Computed values

rev-vdW-DF2 predicts that the reaction CH3CHCHC* → CH2CHCHC* + H* on Si-terminated ZrSi2(021) (axes c < a < b) (remark: not checked against measurements) has a reaction energy (each species adsorbed separately) of -0.15 eV. harmonic transition-state theory on r²SCAN+rVV10//rev-vdW-DF2 gives cyclo[CH(SiH3)CHCHCHCH](ads) → cyclo[CH(SiH2)CHCHCHCH](ads) + H(ads) over Si-terminated NiSi2 (111) (remark: the same calculation in rev-vdW-DF2 missed its lab check on barriers) a log10 of the forward rate constant in s⁻¹ (200 °C) of -3.0, a log10 of the forward rate constant in s⁻¹ (300 °C) of -0.4, a log10 of the forward rate constant in s⁻¹ (400 °C) of 1.5, a log10 of the backward rate constant in s⁻¹ (300 °C, per site at unit coverages) of -5.7 and a log10 of the reaction probability per collision from the gas (300 °C) of -6.2. ωB97M-V/C-PCM//B3LYP-D4 with no outer waters predicts that the aqueous half-reaction [MoOF3(OH)(H2O)] + H⁺ + e⁻ ⇌ [MoOF3(H2O)2] (remark: the same calculation in ωB97M-V/SMD missed its lab check) has a standard reduction potential vs SHE of 0.79 V. r²SCAN ΔSCF on r²SCAN+rVV10 geometries gives a surface O atom (bonded to 2 Al, and to Hf of the adsorbate; level with the adsorbate-free surface's top heavy atom; one of 2 alike) beside the adsorbed product of the step O-H* + O-Hf(NEtMe)3* → (O)2Hf(NEtMe)2* + HNEtMe (earlier: Hf(NEtMe)4 binds at O-H and loses NEtMe as HNEtMe) on hydroxylated α-Al2O3(0001) surface with 15.3 bridging OH groups per nm² (adsorbed at an areal density of 0.73/nm²) (remark: its lab check passed, but had no case like this; the product may have lower forms) a core-level O 1s binding energy (from the vacuum level of the adsorbate-free surface, calibrated to one measured line) of 534.10 eV, a core-level O 1s binding-energy shift (relative to the substrate's own line) of -0.14 eV, an initial-state part of the O 1s shift (relative to the substrate's own line) of 0.01 eV and a final-state (screening) part of the O 1s shift (relative to the substrate's own line) of -0.15 eV. DFT-r2SCAN predicts that a Ga atom (bonded to 4 O; 2.80 Å from the defect) at an O vacancy holding one H (charge -1; as H on metal; the missing O was bonded to 2 Ga and 2 Zn; nearest metals Ga at 1.8 Å, Zn at 2.5 Å, Ga at 2.9 Å, In at 3.3 Å and Zn at 3.5 Å) in a-InGaZnO4 (low density, 5.24 g/cc) (remark: such values missed their lab check; a learned potential made the glass; it may ionize in a larger cell; metals trap two of the electrons, and in HSE06 such forms are almost never as stable as charge +1; includes a lasting rearrangement of the glass) has a quadrupole coupling C_Q of ⁷¹Ga of 30.2 MHz and a field-gradient asymmetry η of 0.28. a collision-limit estimate on CCSD(T)//PBE0-D3(BJ) predicts that the gas-phase reaction Nb(NtBu)(OEt)3 → Nb(NtBu)(OEt)2 + OEt (remark: not checked against measurements) has a log10 of an upper bound on the high-pressure rate constant in s⁻¹ (200 °C) of -28.8, a log10 of an upper bound on the high-pressure rate constant in s⁻¹ (300 °C) of -20.1 and a log10 of an upper bound on the high-pressure rate constant in s⁻¹ (400 °C) of -14.0. harmonic transition-state theory on optB88-vdW//rev-vdW-DF2 gives the reaction RuO(dmpd)* → RuO* + dmpd* on Ru(0001) (dmpd: 2,4-dimethylpentadienyl) (remark: the same calculation in rev-vdW-DF2 missed its lab check on barriers; the barrier may be far too high, as the path may not begin at the reactant's lowest pose; an earlier saddle may be higher) a log10 of the forward rate constant in s⁻¹ (200 °C) of 2.1, a log10 of the forward rate constant in s⁻¹ (300 °C) of 4.0, a log10 of the forward rate constant in s⁻¹ (400 °C) of 5.3 and a log10 of the backward rate constant in s⁻¹ (300 °C, per site at unit coverages) of 3.5. DD-r²SCAN predicts that substitutional F on the O site paired with H at an interstitial site in m-HfO2 (O site, CN = 3 (Hf), d_avg = 2.08 Å, M = 1 μB (q = -1), 0 μB (q = -2), metastable at q = -2) (remark: one charge is never the lowest (negative U); from an extrapolated curve; such values missed their lab check) has a relaxation energy (charge -2, from the geometry of charge -1) of 0.71 eV and a Huang Rhys factor (charge -2, from the geometry of charge -1) of 19. r²SCAN + Boltzmann transport gives CaNiN (P4_2/mmc) (remark: this method missed its lab check) a phonon-limited resistivity at 295 K (along a) of 2.69 μΩ cm, a phonon-limited resistivity at 295 K (along c) of 115 μΩ cm and a phonon-limited resistivity at 295 K (averaged over directions) of 3.98 μΩ cm. DFT-r2SCAN gives t-phase Hf0.5Zr0.5O2 (P42/nmc) with 3.12% Co (cation-site basis) and 1.56% compensating O vacancies (O-site basis) (0 GPa, Zr16Hf15CoO63 quasirandom supercell, single configuration) (remark: not checked against measurements) a shortest edge of the pseudocubic cell of 5.079 Å, a middle edge of the pseudocubic cell of 5.079 Å and a longest edge of the pseudocubic cell of 5.202 Å. HSE06 ΔSCF on r²SCAN geometries gives Cl on Se's site next to P on Se's site in 2H-WSe2 (P63/mmc) (2H polytype, at the measured lattice, charge 0, atom: P with 3 W at 2.43 Å, part of the defect) (remark: such values missed their lab check, which had only other elements) a core-level P 2p binding-energy shift (relative to P on Se's site at charge -1) of 0.49 eV. r²SCAN ΔSCF on r²SCAN+rVV10 geometries gives a surface Ir atom (bonded to O and 9 Ir, and to Co of the adsorbate; 1.1 Å below the adsorbate-free surface's top heavy atom) beside reacted CoCp(CO)2 (split into C6H5CoO (on Ir) and CO (on Ir)) on Ir(111), with a quarter layer of O in fcc hollows (2×2) (coverage 0.98 per nm²) (remark: its lab check passed, but had no case like this; other products may be lower) a core-level Ir 4f7/2 binding energy (from the Fermi level, calibrated to one measured line) of 60.85 eV, a core-level Ir 4f7/2 binding-energy shift (relative to the substrate's own line) of 0.04 eV, an initial-state part of the Ir 4f7/2 shift (relative to the substrate's own line) of -0.03 eV and a final-state (screening) part of the Ir 4f7/2 shift (relative to the substrate's own line) of 0.07 eV.